DFT results

protonolysis reaction Co(CH2CHCH2)(CO)3 + (CH3)2NNH2 → Co(CH3N(CH3)NH)(CO)3 + CH3CHCH2 in the gas phase | transition-state theory with Eckart tunneling on ωB97M-V//ωB97X-D3(BJ) (remark: this method missed its lab check on rates) | log10 of the fraction of collisions leading to reaction at 100 °C (high-pressure limit): -19.7 | log10 of the fraction of collisions leading to reaction at 200 °C (high-pressure limit): -17.1 | log10 of the fraction of collisions leading to reaction at 300 °C (high-pressure limit): -15.3 | log10 of the fraction of collisions leading to reaction at 400 °C (high-pressure limit): -14.0
the gas-phase protolysis RuCl4 + HCOOH → Ru(HCOO)Cl3 + HCl | transition-state theory with Eckart tunneling on ωB97M-V//ωB97X-D3(BJ) (remark: this method missed its lab check on rates; a ground state's spin is unsure; needs a change of spin, so may be far slower; another path, which needs no crossing of spins, may set the rate) | base-10 logarithm of the probability of reaction per collision on the triplet surface at 100 °C in the high-pressure limit: -8.1 | base-10 logarithm of the probability of reaction per collision on the triplet surface at 200 °C in the high-pressure limit: -7.3 | base-10 logarithm of the probability of reaction per collision on the triplet surface at 300 °C in the high-pressure limit: -6.7 | base-10 logarithm of the probability of reaction per collision on the triplet surface at 400 °C in the high-pressure limit: -6.3
gas-phase reaction Si(CH3)(NH2)3 + NH3 → Si(NH2)4 + CH4 | transition-state theory with Eckart tunneling on ωB97M-V//ωB97X-D3(BJ) (remark: this method missed its lab check on rates) | log10 of the fraction of collisions leading to reaction at 100 °C (high-pressure limit): -30.0 | log10 of the fraction of collisions leading to reaction at 200 °C (high-pressure limit): -24.8 | log10 of the fraction of collisions leading to reaction at 300 °C (high-pressure limit): -21.4 | log10 of the fraction of collisions leading to reaction at 400 °C (high-pressure limit): -18.9
ZnCl2 + SiH2I2 → ZnClI + SiH2ClI (gas-phase ligand exchange) | transition-state theory with Eckart tunneling on ωB97M-V//ωB97X-D3(BJ) (remark: not checked against measurements) | log10 of the fraction of collisions leading to reaction at 100 °C (high-pressure limit): -10.0 | log10 of the fraction of collisions leading to reaction at 200 °C (high-pressure limit): -8.9 | log10 of the fraction of collisions leading to reaction at 300 °C (high-pressure limit): -8.1 | log10 of the fraction of collisions leading to reaction at 400 °C (high-pressure limit): -7.5